diamond cubic Si [Fd-3m], B on Si's site next to interstitial Mn, charge 0, spin 2, about Cs symmetry, nucleus: Si with 1 B at 2.08 Å and 3 Si at 2.39 Å, 4.32 Å from the atom with the most spin | PBEsol on HSE06 geometries (remark: the isotropic part lacks core polarization) | isotropic HFCC of ²⁹Si: -10.5 MHz | silicon-29 dipolar hyperfine coupling constant (A∥ − A_iso)/2: -0.83 MHz